First-principles data

PET-OMat-S (machine-learned potential) gives monoclinic Ge2BiSbS5 (space group Cm, no. 8) (remark: doubtful: the cell and its end members may not have kept one structure) an enthalpy of mixing ΔH_mix from the Cm end members Ge2Sb2S5 and Ge2Bi2S5 of 1.651 meV/atom.